Simulation summary

Q: What does vdW-DF2 give for BuNH2 adsorbed on bare θ-TaN(0001), ending in Ta (molecular adsorption, coverage 1.12 nm⁻²) (remark: the surface is metastable, as it has a lower form)?
A: The shortest N-Ta bond length between adsorbate and surface is 2.38 Å.

Task: estimate the vdW-DF2 result for pyridine adsorbed on bare Ta(110) (coverage 0.81 per nm², intact).
Answer: shortest N-Ta bond length between adsorbate and surface 2.09 Å